Simulation summary

* (101) Cu2Sb surface (P4/nmm, #129), terminated by Cu over Cu and Sb: DFT-r2SCAN surface energy 0.90 J/m²
* cubic ZnSe, vacancy–N defect pair (Vac_{Se}–N_{Se}): DFT-HSE06 binding energy (positive if they attract) (Fermi level at the valence band's top) 0.87 eV, binding energy (positive if they attract) (Fermi level at mid-gap) 0.87 eV, binding energy (positive if they attract) (Fermi level at the conduction band's bottom) 0.30 eV, binding energy (positive if they attract) (between neutral defects) 1.49 eV